r2SCAN+rVV10 run on orthorhombic CrB (021)/zircon-type HfSiO4 (110) junction finished: minimum interfacial distance = 1.99 Å, potential step due to the interface dipole = -0.01 eV
r2SCAN run on crystalline HfTaN2 on amorphous HfSiO4 with 7 O/nm² between them (remark: a learned potential made the glass; this method failed its lab check) finished: WF_eff = 4.725 eV
r2SCAN+rVV10 run on trigonal GeO2 (10-10)/body-centered cubic W (110) junction (remark: this method missed its lab check) finished: total (electronic + ionic) dielectric constant of the film's bulk phase along the interface normal = 6.02, bulk ε∞,zz of the film material (z along the film normal) = 2.99
r2SCAN+rVV10 run on orthorhombic Pb3O4 (110)/trigonal Pd3P2S8 (0001) junction finished: work of separation = 0.15 J/m^2, minimum interfacial distance = 2.84 Å, potential step due to the interface dipole = -0.18 eV
r2SCAN run on Sb on amorphous Al2O3 (remark: a learned potential made the glass) finished: vacuum work function of the separated metal slab = 4.318 eV, work of adhesion Wad for rigid separation = 0.260 J/m^2
r2SCAN+rVV10 with HSE06 band edges run on P42/mmc PtS(101) on Fm-3m CaF2(111) finished: ΔEv (PtS relative to CaF2) = 4.48 eV, ΔEc (PtS relative to CaF2) = -3.44 eV
r2SCAN with HSE06 band edges run on Yb3Ge5 on an InP (110) substrate (remark: this method failed a lab check: a barrier's change between two contacts on one III–V crystal; this method failed a lab check: a barrier's change between two nitrides or other such compounds on Si or Ge) finished: ΦBn = 0.23 eV, ΦBp = 1.11 eV
r2SCAN run on TiPdGe on a 4H-SiC (0001) substrate finished: specific interfacial energy = 0.98 J/m^2